Computed values

Fe$_{2}$BaSe$_{3}$ in Pm by r²SCAN+rVV10 and PBEsol+U => electronic permittivity 10.3, ionic permittivity 10.0, refractive index 3.21, birefringence 0.881, reflectance below the gap 0.276, electronic polarisability 26.7 Å³ per formula unit